r²SCAN predicts that SrCa2N2 [P-3m1, No. 164] has an elastic Debye temperature of 383.2 K.
rev-vdW-DF2 gives PdAg [Pmmn, No. 59] an elastic Debye temperature of 274.3 K.
LDA+SOC predicts that ordered Cs0.5K0.5CaSb [P4mm, No. 99] has an elastic Debye temperature of 154.4 K.
HISS predicts that MoB4 [Immm, No. 71] has an elastic Debye temperature of 1145 K.
PET-OMat-S (machine-learned potential) predicts that HfCuSn [P-62m, No. 189] has an elastic Debye temperature of 269.9 K.
GGA-PBEsol predicts that beta-FeSi2 has an elastic Debye temperature of 743.0 K. Measurements on it find a Debye temperature of 618 K (beta, from Mössbauer f-factor, 300-850 K, Mössbauer spectroscopy).
r²SCAN predicts that ordered Rb2Zr0.5Ti0.5As2 [I222, No. 23] (same cell size and shape as Rb4ZrTiSb4) has an elastic Debye temperature of 129.1 K.
GGA-PBEsol predicts that CsAgSe [Cmcm] has an elastic Debye temperature of 111.7 K.
GGA-PBEsol predicts that TiRuCu [I4mm, No. 107] has an elastic Debye temperature of 395.3 K.
GGA-PBEsol gives MgCoIrSn [F-43m, No. 216] (same cell size and shape as MgRuIrSn) an elastic Debye temperature of 267.1 K.
r²SCAN gives SrLi2Y3S6 [C2/m, No. 12] an elastic Debye temperature of 380.1 K.
r²SCAN gives RbNaBa2P2 [P-4m2] an elastic Debye temperature of 172.4 K.
GGA-PBEsol gives BaPdPt2O6 [Cmmm, No. 65] an elastic Debye temperature of 333.2 K.
HSE12s gives Au3VSSe3 [R3m, No. 160] an elastic Debye temperature of 164.9 K.
GGA-PBEsol gives Li3NbS2Se2 [Cmm2, No. 35] an elastic Debye temperature of 167.8 K.
r²SCAN predicts that Ta6NbMo5 [Immm, No. 71] has an elastic Debye temperature of 264.8 K.
GGA-PBEsol gives BaGe [P-1, No. 2] an elastic Debye temperature of 171.7 K.
r²SCAN predicts that TaCoIrAl5 [Pmm2, No. 25] has an elastic Debye temperature of 445.1 K.
r²SCAN predicts that CrFe2Al [F-43m, No. 216] has an elastic Debye temperature of 491.2 K.
GGA-PBEsol predicts that Pt2NiAg3 [C2/m, No. 12] (same cell size and shape as Pt2NiCu3) has an elastic Debye temperature of 380.0 K.
SG4 predicts that CsY2TlS4 [P-6m2, No. 187] has an elastic Debye temperature of 255.9 K.
GGA-PBEsol gives Ti4CdAu [Pmmn, No. 59] an elastic Debye temperature of 299.2 K.
r²SCAN predicts that LaGaO3 [Imma, No. 74] has an elastic Debye temperature of 441.2 K.
GGA-PBEsol predicts that AlTaO4 [Cmcm, No. 63] has an elastic Debye temperature of 407.6 K.
r²SCAN predicts that IrSi [P6_3/mmc, No. 194] has an elastic Debye temperature of 361.3 K.
PET-OMAD-S (machine-learned potential) gives CuGa2Te4 [P-42m, No. 111] an elastic Debye temperature of 172.6 K.
GGA-PBEsol gives Ta2TiMo9 [Immm, No. 71] an elastic Debye temperature of 418.8 K.
r²SCAN gives InGeBi [Cm, No. 8] an elastic Debye temperature of 156.3 K.
GGA-PBEsol gives CuBiTe [C2/c, No. 15] an elastic Debye temperature of 169.7 K.
GGA-PBEsol predicts that Co2FeSi [Fm-3m, No. 225] has an elastic Debye temperature of 488.0 K.
GGA-PBEsol gives TaW3Cu2 [Cmmm, No. 65] an elastic Debye temperature of 308.2 K.
GGA-PBEsol predicts that CsAlS2 [C2/c, No. 15] (same cell size and shape as CsAlSe2) has an elastic Debye temperature of 148.3 K.